Relaxed structures from a DFT study of these cases:
- an O vacancy with 2 Y in place of 2 Hf beside it near the interface of monoclinic HfO2(001) on amorphous SiO2
- an O vacancy near the interface of monoclinic HfO2(001) on amorphous SiO2

They can include metastable forms and reference structures, such as a clean host or a free molecule. Learned potentials proposed many of the starting structures, and made any amorphous part.

A periodic cell (Hf48O177Si39Y2, charge -1, net moment 1 μB), relaxed in HSE06:
266
Lattice="11.4649 0 0 0.1224 11.5557 0 0 0 26.6217" pbc="T T T"
O 10.504 1.819 0.113
O 0.518 4.079 0.061
O 2.877 8.647 0.086
O 7.941 8.833 0.109
O 3.458 11.325 0.095
O 1.185 6.734 0.217
O 6.167 4.162 0.31
O 2.774 2.303 0.499
O 9.622 5.3 0.516
O 0.586 9.303 0.511
O 7.457 0.262 0.613
O 5.462 7.039 0.736
Hf 5.688 11.408 0.697
Hf 3.559 6.792 0.946
Hf 9.998 9.011 0.986
Hf 0.785 2.227 1.236
Hf 7.76 4.487 1.265
Hf 9.119 0.786 1.419
Hf 4.728 3.201 1.394
Hf 0.126 5.586 1.598
Hf 2.401 10.092 1.562
Hf 6.821 7.994 1.692
O 1.2 0.313 1.784
O 8.316 2.683 1.824
O 3.624 4.918 1.757
O 5.864 9.739 1.898
O 10.632 7.354 2.016
O 5.465 1.445 2.356
O 10.122 10.685 2.399
O 0.901 3.774 2.543
O 7.734 6.167 2.466
O 3.278 8.346 2.565
O 10.822 1.736 2.746
O 8.616 8.661 2.732
O 6.296 4.01 2.827
O 1.66 6.257 2.849
O 3.853 10.949 2.779
O 3.52 2.846 3.187
O 10.307 5.108 3.214
O 8.131 0.55 3.279
O 1.235 9.725 3.264
O 5.869 7.576 3.484
Hf 7.149 2.291 3.7
Hf 2.622 4.615 3.712
Hf 9.497 6.967 3.733
Hf 0.332 11.55 3.67
Hf 4.829 9.348 3.764
Hf 3.961 1.054 4.019
Hf 8.66 10.3 4.122
Hf 10.864 3.354 4.166
Hf 6.311 5.688 4.189
Hf 1.766 7.929 4.156
O 1.933 0.755 4.419
O 8.862 3.016 4.519
O 4.319 5.377 4.491
O 6.65 10.017 4.474
O 11.227 7.533 4.603
O 5.854 1.318 5.029
O 1.303 3.647 5.09
O 8.211 5.943 5.109
O 10.539 10.563 5.055
O 3.635 8.259 5.163
O 11.162 1.474 5.351
O 6.616 3.781 5.373
O 2.078 6.086 5.449
O 8.965 8.396 5.388
O 4.374 10.727 5.352
O 3.579 2.086 5.817
O 10.495 4.418 5.93
O 1.356 9.004 5.914
O 8.27 11.325 5.917
O 5.952 6.607 6.043
Hf 1.602 1.727 6.3
Hf 6.272 10.972 6.311
Hf 8.487 4.043 6.352
Hf 3.932 6.351 6.417
Hf 10.859 8.622 6.383
Hf 9.896 0.425 6.744
Hf 5.293 2.744 6.697
Hf 0.775 5.052 6.811
Hf 7.69 7.366 6.806
Hf 3.101 9.65 6.778
O 4.372 4.528 7.141
O 6.732 9.154 7.115
O 2.18 11.465 7.106
O 8.983 2.249 7.169
O 11.39 6.888 7.312
O 6.194 1.058 7.678
O 1.618 3.336 7.682
O 8.561 5.657 7.741
O 10.859 10.28 7.662
O 3.989 7.961 7.766
O 4.784 10.527 7.932
O 0.1 1.256 7.955
O 7.011 3.61 7.977
O 2.461 5.866 8.111
O 9.368 8.176 8.051
O 4.14 2.361 8.371
O 8.78 0.08 8.515
O 1.968 9.263 8.521
O 11.091 4.67 8.56
O 6.662 7.062 8.657
Hf 7.854 1.871 8.945
Hf 3.348 4.149 9.017
Hf 5.675 8.864 8.963
Hf 1.133 11.132 8.956
Hf 10.251 6.487 9.091
Hf 4.678 0.626 9.33
Hf 0.094 2.859 9.361
Hf 7.131 5.211 9.378
Hf 9.384 9.848 9.371
Hf 2.462 7.537 9.507
O 2.76 0.139 9.793
O 5.12 4.927 9.787
O 7.415 9.523 9.753
O 9.566 2.406 9.895
O 0.544 6.847 10.106
O 11.258 10.134 10.217
O 1.886 3.321 10.259
O 8.975 5.359 10.334
O 4.419 7.782 10.346
O 6.53 0.904 10.35
O 0.439 1.011 10.54
O 5.197 10.303 10.529
O 7.274 3.348 10.551
O 9.734 7.915 10.743
O 4.306 2.066 10.812
O 2.916 5.618 10.765
O 2.004 8.754 11.119
O 8.98 10.995 11.129
O 11.117 3.891 11.187
O 6.805 6.209 11.405
Hf 4.83 6.056 11.497
Hf 9.107 3.622 11.579
Hf 7.052 10.511 11.623
Y 2.423 1.334 11.72
Hf 10.643 0.003 11.828
Hf 0.122 8.238 11.778
Hf 5.947 2.278 11.91
Hf 1.325 4.724 11.876
Y 3.831 9.48 12.026
Hf 8.439 7.092 12.371
O 7.586 8.814 12.394
O 4.929 4.194 12.627
O 1.509 6.809 12.739
O 11.013 9.85 12.729
O 9.606 1.689 12.805
O 2.477 3.286 12.842
O 7.184 0.682 12.915
O 9.238 5.004 13.046
O 4.055 7.397 13.004
O 7.545 3.094 13.079
O 0.717 0.656 13.183
O 4.629 1.351 13.242
O 10.489 7.069 13.212
O 5.529 10.407 13.183
Si 8.211 1.724 13.649
O 0.327 4.71 13.583
Si 3.707 3.906 13.684
Si 2.738 6.832 13.78
Si 10.496 5.554 13.925
Si 5.019 0.072 14.17
O 3.12 5.329 14.154
O 1.606 9.908 14.301
O 8.093 6.965 14.368
Si 0.812 11.353 14.523
O 4.134 3.167 15.027
O 3.903 11.036 15.029
O 10.781 11.079 15.117
O 2.385 7.58 15.164
O 8.197 1.701 15.281
O 5.999 0.462 15.393
O 10.341 5.332 15.53
Si 1.621 8.916 15.599
O 8.964 9.146 15.582
O 1.528 0.502 15.738
Si 8.242 7.688 15.771
O 11.543 8.715 16.002
Si 10.342 9.817 16.044
Si 6.896 1.453 16.261
Si 2.932 11.216 16.287
O 6.782 7.856 16.42
Si 4.662 3.56 16.493
O 6.111 2.837 16.637
O 4.7 5.17 16.651
O 2.428 9.732 16.748
O 9.056 6.921 16.981
Si 10.244 5.836 17.055
O 3.485 0.415 17.53
O 3.546 3.038 17.537
O 0.173 6.523 17.512
O 10.206 10.348 17.544
O 4.576 7.705 17.633
O 7.241 0.744 17.675
Si 6.085 8.309 17.78
Si 4.199 6.138 17.855
O 6.329 9.891 17.887
O 2.63 6.007 18.132
O 10.006 4.691 18.223
Si 3.103 1.744 18.374
O 1.526 1.714 18.699
Si 1.197 6.38 18.742
Si 7.036 11.086 18.712
O 5.024 5.602 19.14
Si 10.051 10.618 19.108
O 6.647 7.674 19.176
O 8.457 10.715 19.418
O 10.741 0.406 19.463
O 1.294 7.748 19.579
O 3.98 1.768 19.714
Si 10.712 4.397 19.682
O 0.643 5.217 19.717
Si 0.405 1.485 19.85
O 5.934 11.407 19.846
O 11.052 2.859 19.988
Si 6.128 6.389 20.004
O 10.739 9.422 19.961
O 7.37 5.425 20.308
O 1.825 10.132 20.45
Si 0.727 8.931 20.491
Si 4.824 0.802 20.683
O 9.788 4.862 20.928
O 1.197 1.009 21.202
O 5.399 6.776 21.408
O 5.856 1.703 21.523
Si 8.319 5.016 21.546
O 3.808 11.552 21.547
Si 2.205 11.241 21.583
O 5.214 4.172 21.984
O 0.577 8.471 22.041
O 7.747 3.604 22.16
Si 6.252 2.995 22.382
Si 5.012 5.684 22.536
O 8.284 6.216 22.655
O 1.723 10.603 23.014
O 3.528 5.809 23.095
Si 0.755 9.326 23.404
O 5.996 5.858 23.805
O 6.063 2.472 23.909
O 10.78 9.808 23.93
Si 7.39 6.623 23.964
O 7.107 8.179 24.247
O 10.137 0.687 24.336
O 11.235 2.971 24.428
O 1.707 4.659 24.372
O 8.287 10.4 24.493
O 3.535 1.43 24.59
Si 3.214 5.169 24.56
O 1.335 8.405 24.596
O 10.713 5.49 24.758
Si 9.814 10.75 24.8
Si 4.808 2.43 24.907
O 4.148 3.891 24.922
Si 0.328 4.346 25.076
Si 11.099 1.596 25.217
O 8.152 6.03 25.264
Si 7.276 9.414 25.302
O 1.134 1.054 25.664
O 3.446 6.222 25.7
O 5.949 10.203 25.72
Si 9.681 6.21 25.768
Si 2.766 1.091 25.982
O 10.144 7.712 26.01
Si 1.38 8.212 26.197
O 5.211 1.836 26.375
O 9.979 10.744 26.413

A periodic cell (Hf48O177Si39Y2, charge -1, net moment 1 μB), relaxed in HSE06:
266
Lattice="11.4649 0 0 0.1224 11.5557 0 0 0 26.6217" pbc="T T T"
O 10.508 1.83 0.11
O 0.526 4.082 0.058
O 2.887 8.642 0.101
O 7.951 8.831 0.098
O 3.465 11.329 0.082
O 1.176 6.738 0.217
O 6.19 4.156 0.303
O 2.794 2.305 0.503
O 9.643 5.314 0.506
O 0.6 9.316 0.515
O 7.471 0.266 0.608
Hf 5.704 11.414 0.682
O 5.453 7.032 0.767
Hf 3.547 6.788 0.989
Hf 10.01 9.022 0.983
Hf 0.796 2.238 1.226
Hf 7.781 4.493 1.257
Hf 9.133 0.795 1.413
Hf 4.752 3.199 1.385
Hf 0.138 5.59 1.591
Hf 2.423 10.108 1.557
Hf 6.832 7.996 1.68
O 1.214 0.324 1.772
O 8.334 2.692 1.815
O 3.644 4.9 1.762
O 5.878 9.745 1.886
O 10.643 7.361 2.004
O 5.489 1.454 2.345
O 10.141 10.697 2.395
O 0.925 3.783 2.54
O 7.756 6.177 2.456
O 3.303 8.37 2.571
O 10.838 1.751 2.733
O 8.631 8.675 2.721
O 6.321 4.023 2.821
O 1.709 6.277 2.805
O 3.877 10.972 2.772
O 3.566 2.859 3.219
O 10.332 5.121 3.214
O 8.152 0.564 3.277
O 1.26 9.745 3.258
O 5.904 7.594 3.488
Hf 0.232 0.011 3.657
Hf 7.165 2.303 3.696
Hf 2.646 4.624 3.7
Hf 9.512 6.981 3.72
Hf 4.859 9.364 3.752
Hf 3.987 1.061 4.032
Hf 1.789 7.942 4.136
Hf 8.683 10.312 4.111
Hf 10.881 3.362 4.16
Hf 6.334 5.7 4.18
O 1.955 0.793 4.402
O 8.877 3.041 4.505
O 4.341 5.407 4.47
O 6.676 10.033 4.466
O 11.248 7.555 4.569
O 5.879 1.331 5.026
O 10.565 10.573 5.039
O 1.328 3.651 5.088
O 8.235 5.95 5.101
O 3.663 8.268 5.152
O 11.175 1.483 5.323
O 4.401 10.739 5.337
O 6.627 3.791 5.376
O 2.091 6.095 5.405
O 8.987 8.405 5.378
O 3.615 2.054 5.888
O 10.519 4.414 5.932
O 1.382 8.998 5.892
O 8.3 11.33 5.915
O 5.978 6.617 6.041
Hf 1.613 1.746 6.286
Hf 8.504 4.069 6.341
Hf 6.299 10.983 6.306
Hf 3.948 6.379 6.384
Hf 10.885 8.636 6.356
Hf 9.927 0.435 6.72
Hf 5.33 2.762 6.726
Hf 0.798 5.078 6.788
Hf 7.713 7.381 6.798
Hf 3.13 9.665 6.752
O 2.167 11.459 7.041
O 9.013 2.263 7.14
O 4.38 4.545 7.112
O 6.771 9.17 7.12
O 11.367 6.885 7.255
O 10.891 10.292 7.632
O 6.231 1.064 7.659
O 1.667 3.366 7.685
O 8.587 5.678 7.735
O 4.025 7.979 7.751
O 0.134 1.298 7.918
O 4.809 10.526 7.912
O 7.047 3.639 7.969
O 2.467 5.927 8.037
O 9.391 8.197 8.058
O 8.843 0.096 8.519
O 4.29 2.446 8.528
O 1.987 9.28 8.468
O 11.154 4.713 8.58
O 6.698 7.078 8.654
Hf 7.926 1.898 8.911
Hf 1.13 11.123 8.887
Hf 3.36 4.233 8.975
Hf 5.687 8.855 8.967
Hf 10.271 6.519 9.079
Hf 4.715 0.597 9.329
Hf 0.183 2.901 9.355
Hf 7.143 5.243 9.388
Hf 9.387 9.849 9.371
Hf 2.503 7.578 9.476
O 2.756 0.146 9.687
O 5.144 4.961 9.787
O 7.433 9.51 9.783
O 9.644 2.424 9.904
O 0.538 7.029 10.006
O 11.252 10.161 10.201
O 6.659 0.892 10.266
O 2.013 3.267 10.259
O 9.011 5.374 10.321
O 4.439 7.771 10.341
O 0.44 1.035 10.465
O 7.358 3.366 10.514
O 5.22 10.3 10.5
O 2.899 5.632 10.647
O 9.732 7.936 10.813
O 4.403 1.65 11.051
O 2.03 8.82 11.063
O 11.252 3.88 11.226
O 8.987 10.959 11.16
O 6.8 6.234 11.456
Hf 9.223 3.697 11.565
Hf 4.792 6.015 11.562
Hf 7.05 10.538 11.619
Hf 10.629 0.122 11.732
Y 2.334 1.209 11.665
Hf 6.138 2.283 11.797
Hf 0.179 8.247 11.752
Hf 1.542 4.616 11.974
Y 3.816 9.546 12.021
O 5.106 4.04 12.405
Hf 8.413 7.143 12.441
O 7.509 8.864 12.489
O 1.543 6.814 12.603
O 11.173 9.974 12.725
O 9.679 1.69 12.842
O 7.234 0.75 12.891
O 2.57 3.045 12.863
O 7.688 3.151 13.039
O 9.375 5.083 13.021
O 4.096 7.547 12.998
O 0.7 0.491 13.116
O 5.4 10.794 13.072
O 3.331 5.259 13.323
O 10.544 7.178 13.297
O 4.873 1.916 13.549
Si 3.985 3.52 13.515
O 0.456 4.782 13.619
Si 2.805 6.775 13.612
Si 8.269 1.77 13.655
Si 10.614 5.633 13.934
O 1.669 9.472 14.039
Si 0.559 10.791 14.143
Si 4.967 0.38 14.167
O 8.02 6.907 14.405
O 3.507 0.042 14.732
O 10.572 10.589 14.942
O 3.988 3.634 15.099
O 2.447 7.23 15.12
O 8.13 1.72 15.279
O 5.934 0.402 15.453
O 10.441 5.378 15.533
Si 1.84 8.693 15.479
O 1.254 11.466 15.559
Si 8.157 7.401 15.912
O 9.166 8.662 16.006
Si 2.752 11.192 16.022
O 0.378 8.628 16.141
Si 10.485 9.547 16.159
Si 6.834 1.46 16.265
O 2.881 9.589 16.334
O 6.706 7.804 16.474
O 6.012 2.835 16.578
Si 4.604 3.655 16.561
O 4.755 5.219 16.918
O 8.694 6.339 17.045
Si 10.134 5.621 17.097
O 3.147 0.422 17.318
O 3.477 3.028 17.532
O 10.421 10.316 17.564
O 7.193 0.78 17.689
O 11.324 6.55 17.7
O 4.473 7.767 17.689
Si 5.995 8.335 17.8
O 6.282 9.916 17.843
O 2.459 6.064 18.027
Si 4.058 6.223 17.978
O 10.086 4.375 18.175
Si 2.973 1.699 18.279
O 1.43 1.78 18.728
Si 7.04 11.071 18.683
Si 1.055 6.361 18.764
Si 10.093 10.583 19.101
O 6.536 7.74 19.223
O 8.484 10.656 19.299
O 4.73 5.803 19.388
O 10.72 0.386 19.526
O 3.934 1.542 19.546
O 1.241 7.694 19.633
Si 10.697 4.291 19.702
O 0.617 5.134 19.723
Si 0.383 1.458 19.923
O 6.012 11.356 19.896
O 10.718 9.401 20.02
Si 6.007 6.491 20.095
O 11.025 2.805 20.205
O 7.229 5.463 20.282
Si 0.703 8.895 20.534
O 1.825 10.074 20.468
Si 4.807 0.742 20.623
O 9.683 4.887 20.814
O 1.234 0.956 21.223
O 5.733 1.788 21.413
Si 8.232 5.028 21.473
O 3.833 11.493 21.538
O 5.443 6.89 21.566
Si 2.232 11.184 21.59
O 5.17 4.247 22.005
O 7.684 3.601 22.074
O 0.566 8.44 22.083
Si 6.182 3.023 22.322
Si 5.009 5.741 22.618
O 8.238 6.196 22.62
O 1.76 10.563 23.03
O 3.522 5.871 23.162
Si 0.771 9.309 23.428
O 6.028 2.446 23.836
O 6 5.841 23.888
Si 7.397 6.617 23.959
O 10.806 9.815 23.954
O 7.123 8.178 24.234
O 10.144 0.693 24.333
O 11.217 2.985 24.425
O 1.724 4.623 24.374
O 8.303 10.399 24.487
O 3.526 1.434 24.58
Si 3.215 5.163 24.595
O 1.352 8.387 24.612
O 10.748 5.516 24.752
Si 9.826 10.758 24.804
Si 4.811 2.422 24.881
O 4.168 3.89 24.921
Si 0.336 4.348 25.072
Si 11.098 1.608 25.213
O 8.19 6.038 25.244
Si 7.289 9.412 25.289
O 1.139 1.079 25.667
O 5.964 10.203 25.709
O 3.432 6.187 25.759
Si 9.71 6.228 25.76
Si 2.773 1.099 25.979
O 10.162 7.732 26.002
Si 1.389 8.215 26.211
O 5.229 1.833 26.347
O 9.985 10.758 26.417

A periodic cell (Hf48O177Si39Y2, charge -2), relaxed in HSE06:
266
Lattice="11.4649 0 0 0.1224 11.5557 0 0 0 26.6217" pbc="T T T"
O 10.531 1.796 0.118
O 0.531 4.062 0.067
O 2.891 8.63 0.083
O 7.958 8.816 0.115
O 3.477 11.308 0.09
O 1.195 6.717 0.213
O 6.195 4.151 0.299
O 2.784 2.287 0.48
O 9.638 5.288 0.514
O 0.6 9.288 0.507
O 7.472 0.241 0.617
O 5.48 7.031 0.73
Hf 5.699 11.391 0.721
Hf 3.582 6.781 0.96
Hf 10.015 8.993 0.998
Hf 0.807 2.207 1.247
Hf 7.781 4.469 1.268
Hf 9.136 0.764 1.426
Hf 4.753 3.188 1.389
Hf 0.149 5.569 1.609
Hf 2.418 10.07 1.567
Hf 6.841 7.97 1.706
O 1.225 0.294 1.783
O 8.338 2.664 1.819
O 3.656 4.907 1.757
O 5.893 9.718 1.904
O 10.66 7.34 2.022
O 5.483 1.426 2.339
O 10.142 10.662 2.397
O 0.921 3.754 2.546
O 7.752 6.145 2.466
O 3.299 8.323 2.563
O 8.639 8.636 2.736
O 10.846 1.712 2.75
O 6.31 3.985 2.815
O 3.884 10.924 2.762
O 1.687 6.231 2.857
O 3.524 2.818 3.151
O 10.328 5.089 3.207
O 8.154 0.53 3.278
O 1.256 9.698 3.263
O 5.88 7.548 3.486
Hf 7.178 2.278 3.701
Hf 2.644 4.586 3.724
Hf 9.524 6.948 3.745
Hf 0.355 11.529 3.681
Hf 4.85 9.328 3.777
Hf 3.979 1.035 4.005
Hf 8.68 10.281 4.135
Hf 10.896 3.339 4.181
Hf 6.326 5.66 4.2
Hf 1.794 7.905 4.176
O 1.958 0.715 4.418
O 8.894 2.999 4.51
O 4.341 5.325 4.512
O 6.672 9.992 4.471
O 11.255 7.493 4.623
O 5.87 1.294 5.001
O 1.333 3.63 5.092
O 8.23 5.929 5.101
O 10.565 10.548 5.055
O 3.658 8.241 5.165
O 6.649 3.753 5.35
O 4.394 10.713 5.348
O 11.2 1.459 5.354
O 8.998 8.378 5.39
O 2.109 6.065 5.469
O 3.592 2.094 5.758
O 10.526 4.421 5.92
O 1.376 8.989 5.916
O 8.293 11.305 5.91
O 5.971 6.569 6.05
Hf 1.638 1.697 6.313
Hf 8.517 4.029 6.349
Hf 6.288 10.959 6.321
Hf 10.888 8.592 6.407
Hf 3.952 6.288 6.46
Hf 5.313 2.699 6.678
Hf 9.923 0.404 6.752
Hf 0.818 5.021 6.85
Hf 7.71 7.352 6.808
Hf 3.125 9.624 6.797
O 6.751 9.138 7.099
O 2.207 11.441 7.123
O 9.031 2.245 7.153
O 4.407 4.474 7.179
O 11.454 6.885 7.37
O 6.255 1.05 7.631
O 1.616 3.287 7.684
O 8.587 5.644 7.729
O 10.884 10.251 7.664
O 4.001 7.92 7.762
O 7.025 3.605 7.942
O 4.801 10.509 7.936
O 0.111 1.212 7.964
O 2.488 5.798 8.144
O 9.39 8.151 8.053
O 4.107 2.244 8.272
O 8.805 0.067 8.501
O 11.077 4.639 8.543
O 1.993 9.231 8.531
O 6.689 7.055 8.641
Hf 7.852 1.869 8.917
Hf 5.687 8.841 8.954
Hf 1.147 11.104 8.976
Hf 3.441 3.99 9.097
Hf 10.262 6.457 9.109
Hf 4.661 0.593 9.413
Hf 0.068 2.831 9.365
Hf 7.136 5.199 9.364
Hf 9.382 9.841 9.377
Hf 2.484 7.461 9.518
O 7.43 9.509 9.742
O 5.137 4.972 9.781
O 2.751 0.132 9.855
O 9.554 2.37 9.903
O 0.546 6.682 10.228
O 11.258 10.13 10.229
O 6.577 0.913 10.285
O 1.83 3.364 10.255
O 8.974 5.349 10.316
O 4.405 7.768 10.327
O 0.444 1.012 10.549
O 7.262 3.356 10.503
O 5.217 10.216 10.497
O 4.258 2.419 10.647
O 9.749 7.914 10.74
O 2.94 5.636 10.816
O 1.976 8.723 11.089
O 8.973 10.99 11.129
O 11.07 3.87 11.178
O 6.822 6.232 11.395
Hf 4.841 6.066 11.521
Hf 9.065 3.611 11.566
Hf 7.013 10.545 11.61
Y 2.451 1.406 11.742
Hf 10.632 0.02 11.826
Hf 5.861 2.256 11.831
Hf 1.254 4.816 11.797
Hf 0.115 8.25 11.801
Y 3.798 9.51 11.979
Hf 8.414 7.128 12.373
O 7.563 8.849 12.403
O 4.906 4.271 12.672
O 11.013 9.87 12.744
O 9.56 1.685 12.798
O 2.444 3.39 12.819
O 1.49 6.88 12.806
O 7.132 0.655 12.924
O 7.478 3.072 13.017
O 9.196 5.005 13.035
O 4.051 7.434 13.003
O 0.689 0.707 13.195
O 4.513 1.428 13.234
O 10.447 7.083 13.223
O 5.452 10.444 13.174
O 0.304 4.747 13.54
Si 8.15 1.722 13.615
Si 3.661 3.981 13.693
Si 2.744 6.883 13.809
Si 10.461 5.554 13.902
Si 4.941 0.132 14.131
O 3.11 5.394 14.239
O 1.581 9.967 14.327
O 8.055 6.975 14.372
Si 0.779 11.406 14.535
O 4.069 3.211 15.039
O 3.849 11.102 15.033
O 10.752 11.103 15.134
O 2.423 7.662 15.192
O 8.148 1.736 15.253
O 5.926 0.534 15.355
O 10.31 5.309 15.511
Si 1.619 8.972 15.616
O 8.956 9.144 15.592
O 1.478 0.563 15.763
Si 8.225 7.69 15.773
O 11.541 8.738 16.017
Si 10.331 9.828 16.047
Si 6.845 1.496 16.225
Si 2.893 11.284 16.295
O 6.774 7.861 16.443
Si 4.628 3.607 16.485
O 6.076 2.881 16.631
O 4.695 5.215 16.662
O 2.398 9.802 16.777
Si 10.225 5.819 17.03
O 9.041 6.909 16.975
O 3.462 0.48 17.535
O 0.157 6.505 17.481
O 7.201 0.776 17.637
O 3.527 3.105 17.561
O 4.56 7.745 17.649
O 10.183 10.347 17.555
Si 6.073 8.336 17.79
Si 4.182 6.177 17.86
O 6.321 9.916 17.878
O 2.615 6.046 18.138
O 9.993 4.682 18.211
Si 3.083 1.804 18.383
O 1.506 1.768 18.712
Si 1.168 6.396 18.722
Si 7.012 11.13 18.685
Si 10.025 10.649 19.109
O 4.996 5.643 19.155
O 6.627 7.711 19.196
O 10.729 0.433 19.448
O 8.431 10.776 19.409
O 1.225 7.77 19.552
O 3.952 1.815 19.731
Si 10.697 4.41 19.674
O 0.628 5.229 19.703
O 5.902 11.446 19.814
Si 0.387 1.508 19.855
O 11.029 2.876 20.016
Si 6.11 6.42 20.014
O 10.698 9.463 19.992
O 7.35 5.447 20.304
O 1.8 10.139 20.441
Si 0.69 8.948 20.488
Si 4.8 0.828 20.672
O 9.772 4.892 20.912
O 1.177 1.013 21.203
O 5.395 6.793 21.43
O 3.667 0.005 21.528
O 5.842 1.711 21.521
Si 8.306 5.032 21.535
Si 2.188 11.244 21.574
O 5.213 4.182 21.984
O 0.57 8.469 22.036
O 7.742 3.611 22.14
Si 6.249 3.002 22.378
Si 5.013 5.69 22.549
O 8.277 6.223 22.651
O 1.722 10.597 23.006
O 3.529 5.809 23.107
Si 0.759 9.317 23.404
O 6.002 5.852 23.815
O 6.076 2.473 23.903
O 10.784 9.796 23.93
Si 7.396 6.619 23.973
O 10.145 0.674 24.341
O 7.11 8.173 24.257
O 11.252 2.951 24.435
O 1.717 4.643 24.376
O 8.295 10.387 24.5
O 3.555 1.412 24.583
Si 3.221 5.156 24.571
O 1.346 8.396 24.592
O 10.725 5.47 24.757
Si 9.821 10.737 24.808
Si 4.823 2.417 24.907
O 4.159 3.877 24.915
Si 0.34 4.327 25.085
Si 11.119 1.572 25.221
O 8.171 6.02 25.258
Si 7.285 9.405 25.319
O 1.153 1.015 25.642
O 3.458 6.205 25.71
O 5.958 10.191 25.729
Si 9.699 6.197 25.77
Si 2.782 1.068 25.974
O 10.161 7.699 26.007
Si 1.393 8.195 26.197
O 5.231 1.825 26.37
O 9.993 10.727 26.417
